| Compound | Space group | Case | Theory | Density of states within about 0.4 eV of the Fermi energy [states/eV per atom] |
|---|---|---|---|---|
| CoIn5 | I4/mcm | (100) surface, 10.4 Å film | DFT (r2SCAN) | 0.598 |
| IrHfCa | P4/nmm | titanium substitutional on hafnium (TiHf), 1 in 8 | AM05 | 0.901 |
| AlCu$_4$ | P2$_1$3 | lead substitutional on aluminum (PbAl), 12.5% Pb | r²SCAN+SOC | 0.236 |
| MoW$_2$Ta | Imm2 | neutral antisite tungsten on the molybdenum sublattice (WMo), 36-atom cell | hybrid DFT (HSE06) | 0.329 |
| Sr2Pd5P2 | P4/mmm | La substituting for Sr (16-fold site), 1 in 8 | DFT (r2SCAN) | 0.334 |
| Nb$_3$Ti$_4$C$_3$N$_4$ | I4mm | phosphorus substitutional on nitrogen (PN) (next to 1 Nb and 5 Ti), 12.5% P | optPBE-vdW | 0.425 |
| BaSi$_2$ (barium silicide) | R-3m | germanium substitutional on silicon (GeSi) (site 2 of 2), 1 in 16 | TASK | 0.201 |
| GaAu$_2$Y$_3$ | P4/mmm | neutral yttrium interstitial (Y$_\text{i}$), 24-atom cell | hybrid DFT (HSE06) | 0.440 |